Within HSE06, the (100) face of tetragonal Ca$_4$GeS$_5$ (space group I4) (17.7 Å thick film) is found to have a computed direct band gap of 3.258 eV.
Within HSE06, the (110) face of tetragonal Co$_3$Ga$_4$Mn (space group P4/mmm) (3.9 Å thick film) (remark: doubtful: it includes the strain energy of another functional's geometry) is found to have an E$_{surf}$ of 0.78 J m-2.
Within PBEsol, the point defect Rh$_{\mathrm{Ga}}$ (2-fold site) in tetragonal FeGa$_3$ (space group P4$_2$/mnm) (substituted fraction x = 1/24) (remark: doubtful: the moment doesn't fit the electron count, so bands are partly filled on this k-mesh) is found to have a computed E$_{gap}$ (HOMO-LUMO) of 0.000 eV.
Within TASK, the point defect V$_{\mathrm{S}}$[0] in tetragonal Pt$_2$SSe (space group P-4m2) (32 atoms/cell) is found to have a computed largest spacing between adjacent energy levels near the Fermi level of 0.748 eV and a computed E$_{gap}$ (HOMO-LUMO) of 0.748 eV.
Within HISS, güggenite (Cu$_2$MgO$_3$) is found to have an electronic density of states near the Fermi level (within about 0.4 eV) of 0.190 states/eV per atom.
Within r²SCAN+D3(BJ), the point defect V$_{\mathrm{S}}$[0] (next to 1 Hf and 2 Zr) in trigonal HfS$_4$Se$_4$Zr$_3$ (space group P3m1) (36 atoms/cell) is found to have an average nearest-neighbor outward relaxation at the defect site of 0.381 Å and a maximum host-atom displacement Δr$_{max}$ of 0.382 Å.
Within LDA, tetragonal Al$_4$CoMn$_3$ (space group P4/mmm) is found to have an electronic density of states near the Fermi level (within about 0.4 eV) of 0.554 states/eV per atom, a spin polarisation near the Fermi level of -34.79 % and a maximum local spin moment of 2.698 μB.
The (110) face of tetragonal Cu$_2$La$_3$Zn (space group P4/mmm) (5.1 Å thick film) was studied in PBEsol, where its work function equals 2.66 eV.
Br substituting for S in Th2N2S (space group P-3m1) (1 in 6) was studied in r²SCAN, where its cell parameter a equals 4.021 Å, its lattice parameter c equals 7.039 Å, its mean dopant-site bond length (CN = 12) equals 3.345 Å and its volume change per atom equals 1.388 %.
Within PBEsol, the point defect V$_{\mathrm{Al}}$[0] in monoclinic AlNbO$_5$Sr (space group C2/c) (32 atoms/cell) is found to have a total magnetization of the cell of 1 μB and a maximum local spin moment of 0.491 μB.
Within HSE06, the point defect Sb$_{\mathrm{Te}}$ in monoclinic Ag$_2$Al$_2$Se$_3$Te (space group C2) (substituted fraction x = 1/4) is found to have a cell parameter a of 12.58 Å, a lattice parameter b of 6.079 Å, a lattice parameter c of 6.146 Å, a mean dopant-site bond length (CN = 4) of 2.686 Å and a volume change per atom of 0.014 %.
Within MGGAC, the (10-11) surface of BaZn2Sb2 (space group P-3m1) (10.5 Å film) is found to have an ionization potential (IP) of 4.01 eV.
Within r²SCAN+rVV10, the point defect Ag$_{\mathrm{Se}}$ (site 1 of 2) in epsilon-InSe (substituted fraction x = 1/16) (remark: doubtful: the moment doesn't fit the electron count, so bands are partly filled on this k-mesh) is found to have a total magnetization of the cell of 0.778 μB and a maximum local spin moment of 0.064 μB.
The (001) face of orthorhombic Co$_6$Mn$_5$Si (space group Immm) (17.8 Å thick film) was studied in r²SCAN, where its E$_{surf}$ equals 2.69 J m-2.
The point defect V$_{\mathrm{Sn}}$[0] (3-fold site) in triclinic Ca$_3$Pd$_2$Sn$_3$ (space group P-1) (32 atoms/cell) was studied in vdW-DF3-opt2, where its electronic density of states near the Fermi level (within about 0.4 eV) equals 0.436 states/eV per atom.
Within PBEsol, the (001) face of monoclinic AlFe$_2$Pd$_8$ (space group C2/m) (17.4 Å thick film) is found to have an E$_{surf}$ of 2.07 J m-2.
Within r²SCAN, a neutral U-on-Cd antisite in UCdO4 (space group Cmmm) (24-atom cell) is found to have a computed largest spacing between adjacent energy levels near the Fermi level of 1.271 eV and a computed E$_{gap}$ (HOMO-LUMO) of 0.000 eV.
Within r²SCAN+rVV10, the (100) face of tetragonal InSe$_3$Y$_4$ (space group I4/mmm) (5.8 Å thick film) (remark: doubtful) is found to have an electronic density of states near the Fermi level (within about 0.2 eV) of 0.439 states/eV per atom.
The (010) face of monoclinic AsLiSSe (space group Cm) (10.6 Å thick film) was studied in HSE06, where its computed direct band gap equals 1.564 eV.
A thin film exposing the (100) face of Ag$_2$Au$_8$Sc (around 14 Å in thickness, indices relative to the ordered structure's axes, outermost Ag exchanged for Li) was studied in HSE06, where its work function equals 3.52 eV.
Within PBEsol, the (110) face of tetragonal PdRhSc$_2$ (space group P4/mmm) (6.8 Å thick film) is found to have a work function of 3.91 eV.
The point defect Sn$_{\mathrm{As}}$ in rhombohedral As$_2$Cu$_3$K$_2$Rb (space group R-3m) (substituted fraction x = 1/8) was studied in r²SCAN50, where its total magnetization of the cell equals 1 μB and its maximum local spin moment equals 0.296 μB.
Within HISS, the (100) face of monoclinic Mo$_4$V (space group C2/m) (6.3 Å thick film) is found to have an electronic density of states near the Fermi level (within about 0.2 eV) of 0.559 states/eV per atom.
Within HISS+SOC, orthorhombic Cs$_3$NaTe$_4$ (space group Immm) is found to have a computed direct band gap of 1.679 eV and a direction-averaged hole mass m$_h$ (harmonic mean) of 1.189 mₑ.